Simulation summary

PtSeO3 (P21/m) | r2SCAN+rVV10 | volume 14.6 Å³ per atom
C40H24CuN6O6 (P-1) | r2SCAN+rVV10 | electrons per atom (filled shells, N 2p) 2.9 | band centre from the valence band top (filled shells, N 2p) -5.86 eV | electrons per atom (filled shells, H 1s) 0.7 | band centre from the valence band top (filled shells, H 1s) -6.37 eV | electrons per atom (filled shells, Cu 3d) 9.3 | band centre from the valence band top (filled shells, Cu 3d) -2.30 eV
hexagonal dimanganese phosphide | r2SCAN meta-GGA (remark: metallic, and in good metals electrons carry most of the heat) | bulk over shear modulus 1.28 | longitudinal sound speed 6.04 km/s | transverse sound speed 3.73 km/s | mean sound speed 4.12 km/s | Debye temperature 529 K | minimum lattice thermal conductivity 1.4 W/(m K)
Cr(NH3)3Br3 (P-1) | r2SCAN+U+rVV10 | Curie Weiss temperature -0.063 K
Cu2AuAlSe4 (I-42m) | r2SCAN meta-GGA | nearest neighbours (Cu–Se) 2.39 Å | nearest neighbours (Al–Se) 2.40 Å | nearest neighbours (Au–Se) 2.56 Å
MgSnTeO6 (P-31c) | r2SCAN meta-GGA | mean Bader charge (Mg) 1.79 e | mean Bader charge (Sn) 2.57 e | mean Bader charge (Te) 3.42 e | mean Bader charge (O) -1.30 e
Cs2TcI5Cl (I4mm) | r2SCAN+rVV10 | sizes of spin moments (with spin-orbit coupling, Tc) 2.09 μB
ScSi4B18C (C2/m) | r2SCAN meta-GGA | nearest neighbours (B–C) 1.65 Å | nearest neighbours (B–B) 1.70 Å | nearest neighbours (Si–B) 1.99 Å | nearest neighbours (Si–Si) 2.31 Å | nearest neighbours (Sc–B) 2.70 Å
Ca3Pd3Ag (Cmcm) | r2SCAN meta-GGA | electrons per atom (filled shells, Pd 4d) 9.7 | band centre from the Fermi level (filled shells, Pd 4d) -2.75 eV | electrons per atom (filled shells, Ag 4d) 9.9 | band centre from the Fermi level (filled shells, Ag 4d) -4.83 eV
SrPbF4 (P4/mmm) | r2SCAN shifted to the HSE06 gap+SOC | refractive index at long wavelengths 1.66 | electronic permittivity 2.75 | refractive index at 589 nm 1.68 | birefringence at long wavelengths 0.001 | birefringence at 589 nm 0.002 | Abbe number 41
Mg3RuZn8 (P3m1), Mössbauer hyperfine parameters of 99Ru | r2SCAN meta-GGA | isomer shift against Ru metal (Ru) -0.79 mm/s | quadrupole coupling (Ru) 0.19 mm/s | field gradient Vzz (Ru) 2.43 ×10²¹ V/m² | field gradient's asymmetry (Ru) 0.00
Ni3Zn2Al8 (Cmmm) | r2SCAN meta-GGA | mean Bader charge (Ni) -2.57 e | mean Bader charge (Zn) -2.32 e | mean Bader charge (Al) 1.54 e